Computed values

| compound | symmetry | system | functional | electron work function [eV] |
|---|---|---|---|---|
| MoNi | P4/nmm | (110) surface, 11.1 Å film | PBEsol | 4.96 |